{"compound": "Xe–La pair (neutral atoms, isolated)", "system": "lowest state found, referenced to the free atoms", "method": "scalar-relativistic ωB97M-V", "remark": "not checked against measurements", "interatomic potential at 0.8 Å [eV]": 807.4, "interatomic potential at 0.9 Å [eV]": 522.5, "interatomic potential at 1 Å [eV]": 347.8, "interatomic potential at 1.1 Å [eV]": 241.1, "interatomic potential at 1.2 Å [eV]": 172.0, "interatomic potential at 1.3 Å [eV]": 124.5}